Computed values

With HSE06 on r2SCAN geometries, we obtain for an O atom (bonded to 2 In and 2 Zn at 2.04 to 2.37 Å) in a-InGaZnO4 model prepared by cooling at 270 K/ps (defect-free, quenched sample 4) (remark: such values missed their lab check; a learned potential made the glass) a C_Q(¹⁷O) of 2.34 MHz.

With r²SCAN, we obtain for an O atom (bonded to 2 In and 2 Zn at 1.93 to 2.26 Å) in a-In-Zn-O (cation ratio In:Zn = 1:1) (defect-free, quenched sample 2) (remark: such values missed their lab check; a learned potential made the glass) a C_Q(¹⁷O) of 2.50 MHz and an asymmetry parameter η of the electric field gradient tensor of 0.32.

With LAK on r2SCAN geometries, we obtain for an O atom (bonded to 2 Ga and 1 Zn; 3.51 Å from the defect) at interstitial H (charge -1; as H on metal; nearest metals Zn at 1.8 Å, In at 1.9 Å, Zn at 2.9 Å, Ga at 3.0 Å and Zn at 3.2 Å) in amorphous In-Ga-Zn oxide (In:Ga:Zn = 1:1:2) (remark: such values missed their lab check; a learned potential made the glass; usually not the lowest form at this charge) a C_Q(¹⁷O) of 3.81 MHz.

Calculations on an O atom (bonded to 3 In and 1 Zn; 3.74 Å from the defect) at interstitial H (charge +1; as a hydroxyl; nearest metals In at 2.5 Å, In at 2.7 Å, Zn at 2.8 Å, In at 2.9 Å and In at 3.0 Å) in amorphous 5:1:3 indium-gallium-zinc oxide with HSE06 on r2SCAN geometries (remark: such values missed their lab check; a learned potential made the glass) yield a C_Q(¹⁷O) of -2.01 MHz.

With HSE06 on r2SCAN geometries, we obtain for an O atom (bonded to 1 In and 2 Ga; 2.95 Å from the defect) at an O vacancy holding one H (charge -1; as H on metal; the missing O was bonded to 1 In and 2 Ga; nearest metals Ga at 1.5 Å, In at 1.6 Å, Ga at 2.3 Å, Ga at 3.3 Å and Zn at 3.6 Å) in amorphous 1:4:1 indium-gallium-zinc oxide (remark: such values missed their lab check; a learned potential made the glass; metals trap two of the electrons, and in HSE06 such forms are almost never as stable as charge +1) a C_Q(¹⁷O) of 6.34 MHz.

With r²SCAN, we obtain for an O atom (bonded to 4 In at 2.13 to 2.24 Å) in a-In-Ga-O (cation ratio In:Ga = 2:1) (defect-free, quenched sample 1) (remark: such values missed their lab check; a learned potential made the glass) a C_Q(¹⁷O) of 2.77 MHz and an asymmetry parameter η of the electric field gradient tensor of 0.62.

With HSE06 on r2SCAN geometries, we obtain for an O atom (bonded to 1 In, 2 Ga and 1 Zn; 3.41 Å from the defect) at an O vacancy (charge +2; the missing O was bonded to 3 In; nearest metals In at 2.3 Å, In at 2.4 Å, In at 2.7 Å, Ga at 3.0 Å and Zn at 3.1 Å) in amorphous In-Ga-Zn oxide (In:Ga:Zn = 4:2:3) (remark: such values missed their lab check; a learned potential made the glass; includes a lasting rearrangement of the glass) a C_Q(¹⁷O) of -1.51 MHz.

Calculations on an O atom (bonded to 2 In and 2 Zn; 2.67 Å from the defect) at interstitial H (charge -1; as H on metal; nearest metals Zn at 1.7 Å, In at 2.0 Å, In at 2.8 Å, In at 3.0 Å and Zn at 3.1 Å) in amorphous 5:1:6 indium-gallium-zinc oxide with r²SCAN (remark: such values missed their lab check; a learned potential made the glass; usually not the lowest form at this charge; the sign means little, as η is near 1) yield a C_Q(¹⁷O) of 2.11 MHz and an asymmetry parameter η of the electric field gradient tensor of 0.91.

With r²SCAN, we obtain for an O atom (neighbours Zn at 1.98 Å (which has 4 O), Zn at 1.99 Å (4 O), In at 2.19 Å (5 O), In at 2.40 Å (6 O); 2.53 Å from the defect) at interstitial H (charge -1; as H on metal; nearest metals In at 1.8 Å, In at 2.0 Å, Zn at 3.0 Å, Zn at 3.0 Å and Zn at 3.2 Å) in amorphous 1:1:4 indium-gallium-zinc oxide (remark: such values missed their lab check; a learned potential made the glass; usually not the lowest form at this charge; includes a lasting rearrangement of the glass; the sign means little, as η is near 1) a C_Q(¹⁷O) of 2.69 MHz and an asymmetry parameter η of the electric field gradient tensor of 0.82.

Calculations on an O atom (bonded to 4 Zn; 3.97 Å from the defect) at an O vacancy (charge 0; the missing O was bonded to 4 Zn; nearest metals Zn at 1.7 Å, Zn at 1.9 Å, Zn at 2.1 Å, Zn at 2.8 Å and Zn at 2.9 Å) in a-In-Zn-O (cation ratio In:Zn = 1:5) with r²SCAN (remark: such values missed their lab check; a learned potential made the glass; it may ionize in a larger cell) yield a C_Q(¹⁷O) of 1.95 MHz and an asymmetry parameter η of the electric field gradient tensor of 0.84.

Calculations on an O atom (bonded to 3 In; 3.39 Å from the defect) at interstitial H (charge +1; as a hydroxyl; nearest metals In at 2.5 Å, In at 2.7 Å, In at 2.7 Å, Ga at 2.8 Å and Ga at 2.9 Å) in a-In-Ga-O (cation ratio In:Ga = 3:1) with LAK on r2SCAN geometries (remark: such values missed their lab check; a learned potential made the glass; includes a lasting rearrangement of the glass) yield a C_Q(¹⁷O) of 4.33 MHz.

Calculations on an O atom (bonded to 2 In and 1 Ga; to 3 In and 1 Ga without the defect; 2.41 Å from the defect) at an O vacancy (charge +2; the missing O was bonded to 2 In and 1 Ga; nearest metals Ga at 2.5 Å, In at 2.5 Å, In at 2.6 Å, Ga at 2.7 Å and In at 3.4 Å) in a-In-Ga-O (cation ratio In:Ga = 1:1) with LAK on r2SCAN geometries (remark: such values missed their lab check; a learned potential made the glass) yield a C_Q(¹⁷O) of 4.75 MHz.

Calculations on an O atom (bonded to 2 In and 2 Zn; 2.87 Å from the defect) at an O vacancy (charge 0; the missing O was bonded to 2 In and 2 Zn; nearest metals In at 1.4 Å, Zn at 2.1 Å, In at 2.7 Å, Zn at 3.2 Å and Zn at 3.3 Å) in a-In-Zn-O (cation ratio In:Zn = 1:3) with LAK on r2SCAN geometries (remark: such values missed their lab check; a learned potential made the glass; includes a lasting rearrangement of the glass) yield a C_Q(¹⁷O) of 3.16 MHz.

With LAK on r2SCAN geometries, we obtain for an O atom (bonded to 2 In, 1 Ga and 1 Zn at 1.83 to 2.27 Å) in amorphous 4:1:1 indium-gallium-zinc oxide (defect-free, quenched sample 1) (remark: such values missed their lab check; a learned potential made the glass; the sign means little, as η is near 1) a C_Q(¹⁷O) of -2.73 MHz.

Calculations on an O atom (bonded to 1 In and 2 Ga; 3.27 Å from the defect) at an O vacancy holding one H (charge -1; as H on metal; the missing O was bonded to 3 Ga; nearest metals Ga at 1.6 Å, In at 1.8 Å, Ga at 2.1 Å, Ga at 3.1 Å and Ga at 3.4 Å) in amorphous In-Ga oxide (In:Ga = 1:5) with LAK on r2SCAN geometries (remark: such values missed their lab check; a learned potential made the glass; metals trap two of the electrons, and in HSE06 such forms are almost never as stable as charge +1) yield a C_Q(¹⁷O) of 4.49 MHz.

Calculations on an O atom (bonded to 4 In; 2.32 Å from the defect) at an O vacancy holding two H (charge +2; as one H on metal and a hydroxyl; the missing O was bonded to 3 In and 1 Zn; nearest metals Zn at 1.8 Å, In at 2.1 Å, In at 2.4 Å, In at 2.4 Å and Ga at 3.8 Å) in amorphous In-Ga-Zn oxide (In:Ga:Zn = 2:1:1) with HSE06 on r2SCAN geometries (remark: such values missed their lab check; a learned potential made the glass) yield a C_Q(¹⁷O) of 3.95 MHz.

Calculations on an O atom (bonded to 2 In and 2 Ga at 2.00 to 2.24 Å) in amorphous 2:3:1 indium-gallium-zinc oxide (defect-free, quenched sample 2) with r²SCAN (remark: such values missed their lab check; a learned potential made the glass; the sign means little, as η is near 1) yield a C_Q(¹⁷O) of 2.04 MHz and an asymmetry parameter η of the electric field gradient tensor of 0.92.

Calculations on an O atom (bonded to 1 Ga and 3 Zn; 3.95 Å from the defect) at interstitial H (charge -1; as a hydroxyl; nearest metals Zn at 2.3 Å, Zn at 2.5 Å, In at 2.6 Å, In at 2.6 Å and In at 2.9 Å) in amorphous 3:1:2 indium-gallium-zinc oxide with HSE06 on r2SCAN geometries (remark: such values missed their lab check; a learned potential made the glass; it may ionize in a larger cell; metals trap two of the electrons, and in HSE06 such forms are almost never as stable as charge +1) yield a C_Q(¹⁷O) of 0.99 MHz.

Calculations on an O atom (bonded to 1 In, 1 Ga and 2 Zn at 1.93 to 2.11 Å) in amorphous 2:1:2 indium-gallium-zinc oxide (defect-free, quenched sample 3) with r²SCAN (remark: such values missed their lab check; a learned potential made the glass) yield a C_Q(¹⁷O) of 2.18 MHz and an asymmetry parameter η of the electric field gradient tensor of 0.36.

Calculations on an O atom (bonded to 3 Ga; 3.63 Å from the defect) at interstitial H (charge -1; as a hydroxyl; nearest metals Ga at 2.4 Å, Ga at 2.4 Å, Ga at 2.5 Å, Ga at 2.8 Å and Ga at 3.2 Å) in amorphous Ga2O3 with r²SCAN (remark: such values missed their lab check; a learned potential made the glass; metals trap two of the electrons, and in HSE06 such forms are almost never as stable as charge +1; includes a lasting rearrangement of the glass) yield a C_Q(¹⁷O) of 5.11 MHz and an asymmetry parameter η of the electric field gradient tensor of 0.14.

Calculations on an O atom (bonded to 1 In, 1 Ga and 1 Zn at 1.81 to 2.07 Å) in amorphous 2:2:1 indium-gallium-zinc oxide (defect-free, quenched sample 4) with r2SCAN with semicore states (remark: such values missed their lab check; a learned potential made the glass) yield a C_Q(¹⁷O) of -4.92 MHz.

Calculations on an O atom (bonded to 2 Ga and 1 Zn; 3.08 Å from the defect) at an O vacancy (charge +2; the missing O was bonded to 2 Ga and 1 Zn; nearest metals Zn at 2.2 Å, Ga at 2.3 Å, Ga at 2.3 Å, Ga at 3.0 Å and Ga at 3.2 Å) in amorphous 1:2:1 indium-gallium-zinc oxide with HSE06 on r2SCAN geometries (remark: such values missed their lab check; a learned potential made the glass) yield a C_Q(¹⁷O) of -5.72 MHz.

With HSE06 on r2SCAN geometries, we obtain for an O atom (bonded to 1 Ga and 3 Zn; 2.90 Å from the defect) at interstitial H (charge +1; as a hydroxyl; nearest metals Zn at 2.5 Å, Zn at 2.5 Å, Zn at 2.5 Å, In at 2.6 Å and Zn at 3.1 Å) in amorphous 1:3:6 indium-gallium-zinc oxide (remark: such values missed their lab check; a learned potential made the glass; the sign means little, as η is near 1) a C_Q(¹⁷O) of 1.64 MHz.